First-principles data

Compound, Space group, System, experiment, Functional, Remark, Result
AgSn, "R3̄m, No. 166", -, -, DFT (r2SCAN), -, formation energy 0.13 eV/atom
Ti2S, P63/mmc, on the lattice of Ti2Se, "unstrained Ti2S (Pnnm): band gap = 0 eV (metallic, no gap)", DFT-PBEsol, -, theoretical band gap 0.00 eV
anti-CdCl2-type cesium oxide, -, biaxially strained by -1.5% in the (0001) plane, -, PET-OMat-S (machine-learned potential), without LO-TO splitting, highest zone-center phonon 272 cm-1
ordered ScCuGe₀.₅Si₀.₅Sb, "P4̄m2, No. 115", -, -, DFT-PBEsol, without LO-TO splitting, highest zone-center phonon 253 cm-1
Al₃CoNb₂, "Cmmm, No. 65", -, -, DFT (r2SCAN), -, lattice constant a 3.802 Å; lattice constant b 12.22 Å; lattice constant c 3.960 Å; density 5.878 g/cm³; mean distance to the nearest neighbour 2.727 Å
ScBi3V2O9, C2/m, -, -, MACE-MPA-0 (machine-learned potential), -, volume 13.4 Å³/atom
Al₃Cu₁₀Ni, "P3m1, No. 156", at 4 GPa, -, DFT-PBEsol, doubtful, density of states within about 0.4 eV of the Fermi level 0.401 states/eV per atom
Cs₂GeMgS₄, "I4̄2m, No. 121", -, -, PET-MAD-S 1.6 (machine-learned potential), -, bulk modulus 26 GPa
AuGaO₂, "P6₃/mmc, No. 194", -, -, rSCAN, -, theoretical smallest direct gap 2.069 eV
CoNiSi₂Zr₂, "R3̄m, No. 166", -, -, PET-OMat-S (machine-learned potential), -, volume 16.8 Å³/atom
Cs₂AgBiBr₆ (cesium silver bismuth bromide), "Fm3̄m, No. 225", at 4.5 GPa, -, DFT-PBEsol, -, electron effective mass 0.27 m_e
FeSn2, I4/mcm, -0.8% biaxial strain in the (001) plane, -, WC, -, magnetic moment 0.47 μB/atom